Simulation summary

When tetragonal ordered LiIn₀.₅Ga₀.₅O₂ [I4̄] (at p = 6 GPa) is calculated with PBEsol (remark: without LO-TO splitting), the highest zone-center phonon frequency is 663 cm-1.
When monoclinic ordered NbAs₀.₂₅P₀.₇₅ [Cm] is calculated with r2SCAN+SOC, the volume is 16.4 Å³/atom.
We ran r2SCAN on tetragonal Sc₂Zr₂Cu [I4/mmm] (cell parameters taken from Sc₂Zr₂Ag) and found that its resistivity times mean free path, ρλ (along c) is 14.46 10⁻¹⁶ Ω m².
When trigonal LaRhBiO₆ [P312] is calculated with MACE-MPA-0 (machine-learned potential), the volume is 14.8 Å³/atom.